We ran strained cells' levels (r2SCAN, without spin-orbit coupling) on BiCdO3 in R3 and found that its electron deformation potential is 2.9 eV. When SbSiTe3 in R-3 (temperature: 300, bands: hse06, carriers: electrons, doping: 19) is calculated with strained cells' levels (r2SCAN, without spin-orbit coupling), the electron deformation potential is 4.6 eV. When Cu2SiSe3 in Cc is calculated with strained cells' levels (r2SCAN, without spin-orbit coupling), the electron deformation potential is 6.5 eV. We ran strained cells' levels (r2SCAN, without spin-orbit coupling) on MgCdGe2As4 in I-4 (temperature: 900, bands: hse06, carriers: electrons, doping: 19) and found that its electron deformation potential is 6.3 eV.